Simulation summary

At the PET-OMAD-S (machine-learned potential) level, BeZn₃Se₄ (space group P-43m) shows a formation energy of -0.69 eV per atom.
At the PBEsol level, Zr₈AlGa (space group P4/m) shows a formation energy of -0.21 eV per atom.
At the vdW-DF level, MgCuSn (space group F-43m) (remark: doubtful: it includes the strain energy of another functional's geometry) shows a formation energy of -0.07 eV per atom.
According to MACE-MPA-0 (machine-learned potential), MgCd₃O₄ (space group P-43m) has a formation energy of -1.54 eV per atom.